Computed values

[LAK on r2SCAN geometries] a-InGaZnO (In:Ga:Zn = 1:1:2), O atom (of a hydroxyl; neighbours In at 2.18 Å (which has 6 O), In at 2.19 Å (6 O); H at 0.967 Å; 0.97 Å from the defect) at an O vacancy holding two H (charge +2; as one H on metal and a hydroxyl; the missing O was bonded to 1 Ga and 2 Zn; nearest metals Ga at 1.9 Å, Zn at 2.0 Å, Zn at 2.5 Å, Ga at 3.3 Å and Zn at 3.4 Å) (remark: such values missed their lab check; a learned potential made the glass): quadrupole coupling C_Q of ¹⁷O = -6.95 MHz, field-gradient asymmetry η = 0.64
[r2SCAN meta-GGA] amorphous gallium zinc oxide with an atomic Ga:Zn ratio of 5:1, O atom (bonded to 2 Ga and 1 Zn at 1.81 to 2.09 Å), defect-free, quenched sample 8 (remark: such values missed their lab check; a learned potential made the glass): quadrupole coupling C_Q of ¹⁷O = 5.23 MHz, field-gradient asymmetry η = 0.51
[LAK on r2SCAN geometries] amorphous indium gallium oxide with an atomic In:Ga ratio of 1:5, O atom (bonded to 3 Ga; 3.93 Å from the defect) at interstitial H (charge -1; as a hydroxyl; nearest metals Ga at 2.3 Å, Ga at 2.5 Å, Ga at 2.6 Å, Ga at 2.7 Å and Ga at 2.7 Å) (remark: such values missed their lab check; a learned potential made the glass; metals trap two of the electrons, and in HSE06 such forms are almost never as stable as charge +1; includes a lasting rearrangement of the glass): quadrupole coupling C_Q of ¹⁷O = 5.21 MHz
[LAK on r2SCAN geometries] amorphous In-Ga-Zn oxide (In:Ga:Zn = 3:2:1), O atom (bonded to 1 In and 2 Ga; 3.49 Å from the defect) at interstitial H (charge -1; as H on metal; nearest metals Zn at 1.8 Å, In at 1.8 Å, In at 2.7 Å, Zn at 3.3 Å and Zn at 3.3 Å) (remark: such values missed their lab check; a learned potential made the glass; usually not the lowest form at this charge): quadrupole coupling C_Q of ¹⁷O = 5.17 MHz
[HSE06 on r2SCAN geometries] a-InGaZnO (In:Ga:Zn = 1:4:1), O atom (bonded to 1 In, 1 Ga and 1 Zn at 1.83 to 2.05 Å), defect-free, quenched sample 5 (remark: such values missed their lab check; a learned potential made the glass): quadrupole coupling C_Q of ¹⁷O = 4.05 MHz
[HSE06 on r2SCAN geometries] a-InGaZnO (In:Ga:Zn = 4:1:1), O atom (of a hydroxyl; neighbours In at 2.14 Å (which has 5 O), In at 2.30 Å (5 O), In at 2.34 Å (5 O); H at 0.991 Å; 0.99 Å from the defect) at an O vacancy holding two H (charge +2; as one H on metal and a hydroxyl; the missing O was bonded to 4 In; nearest metals In at 2.1 Å, In at 2.3 Å, In at 2.5 Å, In at 2.6 Å and Ga at 3.3 Å) (remark: such values missed their lab check; a learned potential made the glass): quadrupole coupling C_Q of ¹⁷O = -4.97 MHz, field-gradient asymmetry η = 0.50
[HSE06 on r2SCAN geometries] a-InGaZnO (In:Ga:Zn = 2:1:3), O atom (bonded to 4 Zn at 1.86 to 2.14 Å), defect-free, quenched sample 3 (remark: such values missed their lab check; a learned potential made the glass): quadrupole coupling C_Q of ¹⁷O = 2.46 MHz
[HSE06 on r2SCAN geometries] a-InGaZnO (In:Ga:Zn = 5:1:3), O atom (neighbours In at 2.14 Å (which has 6 O), In at 2.17 Å (5 O), In at 2.20 Å (6 O), Zn at 2.38 Å (5 O); 2.68 Å from the defect) at interstitial H (charge -1; as H on metal; nearest metals Zn at 1.7 Å, In at 1.9 Å, Zn at 2.6 Å, In at 3.2 Å and In at 3.3 Å) (remark: such values missed their lab check; a learned potential made the glass; usually not the lowest form at this charge; includes a lasting rearrangement of the glass): quadrupole coupling C_Q of ¹⁷O = 4.07 MHz, field-gradient asymmetry η = 0.55
[HSE06 on r2SCAN geometries] amorphous gallium zinc oxide with an atomic Ga:Zn ratio of 1:1, O atom (bonded to 2 Ga and 1 Zn; 3.93 Å from the defect) at an O vacancy (charge 0; the missing O was bonded to 1 Ga and 3 Zn; nearest metals Zn at 1.6 Å, Zn at 1.6 Å, Zn at 1.9 Å, Ga at 2.2 Å and Ga at 3.2 Å) (remark: such values missed their lab check; a learned potential made the glass; the sign means little, as η is near 1): quadrupole coupling C_Q of ¹⁷O = -4.47 MHz
[HSE06 on r2SCAN geometries] amorphous gallium zinc oxide with an atomic Ga:Zn ratio of 1:2, O atom (bonded to 4 Zn at 1.89 to 1.97 Å), defect-free, quenched sample 6 (remark: such values missed their lab check; a learned potential made the glass): quadrupole coupling C_Q of ¹⁷O = -1.83 MHz
[HSE06 on r2SCAN geometries] a-InGaZnO4 obtained at a quenching rate of 3 K ps⁻¹, O atom (bonded to 2 Ga and 1 Zn at 1.85 to 1.96 Å), defect-free, quenched sample 6 (remark: such values missed their lab check; a learned potential made the glass): quadrupole coupling C_Q of ¹⁷O = 4.96 MHz
[r2SCAN meta-GGA] a-InGaZnO (In:Ga:Zn = 1:2:1), O atom (bonded to 3 Ga; to 3 Ga and 1 Zn without the defect; 3.59 Å from the defect) at an O vacancy with two H 2.2 and 4.7 Å away (charge +2; as one H on metal and a hydroxyl; the missing O was bonded to 2 In, 1 Ga and 1 Zn; the metals nearest to the vacant site are Zn at 2.0 Å, Ga at 2.1 Å, In at 2.5 Å, In at 2.9 Å and Ga at 3.2 Å) (remark: such values missed their lab check; a learned potential made the glass): quadrupole coupling C_Q of ¹⁷O = 3.78 MHz, field-gradient asymmetry η = 0.67
[LAK on r2SCAN geometries] a-InGaZnO (In:Ga:Zn = 2:3:1), O atom (bonded to 1 In and 2 Ga; 3.63 Å from the defect) at interstitial H (charge +1; as a hydroxyl; nearest metals Ga at 2.4 Å, Ga at 2.5 Å, Ga at 3.2 Å, Ga at 3.2 Å and In at 3.5 Å) (remark: such values missed their lab check; a learned potential made the glass; includes a lasting rearrangement of the glass): quadrupole coupling C_Q of ¹⁷O = 5.00 MHz
[LAK on r2SCAN geometries] amorphous indium zinc oxide with an atomic In:Zn ratio of 1:1, O atom (neighbours Zn at 1.93 Å (which has 4 O), Zn at 2.04 Å (4 O), In at 2.20 Å (5 O), In at 2.43 Å (6 O); 2.5 Å from the defect) at an O vacancy holding one H (charge +1; as H on metal; the missing O was bonded to 2 In and 2 Zn; nearest metals Zn at 1.9 Å, In at 2.1 Å, In at 2.2 Å, Zn at 2.3 Å and Zn at 3.0 Å) (remark: such values missed their lab check; a learned potential made the glass): quadrupole coupling C_Q of ¹⁷O = -2.27 MHz, field-gradient asymmetry η = 0.35
[HSE06 on r2SCAN geometries] amorphous indium gallium oxide with an atomic In:Ga ratio of 2:1, O atom (bonded to 3 In and 1 Ga; 3.76 Å from the defect) at an O vacancy holding one H (charge -1; as H on metal; the missing O was bonded to 2 In and 1 Ga; nearest metals Ga at 1.9 Å, In at 2.1 Å, In at 2.3 Å, In at 3.2 Å and Ga at 3.3 Å) (remark: such values missed their lab check; a learned potential made the glass; metals trap two of the electrons, and in HSE06 such forms are almost never as stable as charge +1): quadrupole coupling C_Q of ¹⁷O = -1.48 MHz
[r2SCAN meta-GGA] amorphous indium zinc oxide with an atomic In:Zn ratio of 1:5, O atom (bonded to 1 In and 3 Zn at 1.94 to 2.16 Å), defect-free, quenched sample 4 (remark: such values missed their lab check; a learned potential made the glass): quadrupole coupling C_Q of ¹⁷O = -2.68 MHz, field-gradient asymmetry η = 0.56